antipolar orthorhombic (Pbca) Hf0.5Zr0.5O2 with Ca on 3.12% of the cation sites and compensating vacancies on 1.56% of the O sites, clamped to the polar phase's (001) plane at +2% biaxial strain, in its own lowest orientation, one quasi-random Zr16Hf15CaO63 cell
functional: LDA
remark: not checked against measurements
minimum pseudocubic lattice parameter: 4.898 Å
intermediate pseudo-cubic cell parameter: 5.101 Å
long-axis lattice parameter of the pseudocubic cell: 5.303 Å